Calculations on a Ga atom (neighbours O at 1.82, 1.84 and 1.87 Å; H at 1.61 Å; nearest metal Ga at 3.04 Å; 1.61 Å from the defect) at an O vacancy holding two H (charge 0; as two H on metals; the missing O was bonded to 2 In and 1 Ga; nearest metals Ga at 1.8 Å, In at 2.3 Å, In at 2.4 Å, Ga at 3.2 Å and Ga at 3.4 Å) in amorphous InGaZnO4 of low density (5.24 g/cm³) with DFT (r2SCAN) (remark: not checked against measurements; a learned potential made the glass; with the core hole its sign may differ) yield an initial-state chemical shift of the Ga 1s binding energy from its mean in the defect-free film of 0.38 eV and a defect-induced initial-state shift in the Ga 1s binding energy of the same atom of 0.56 eV.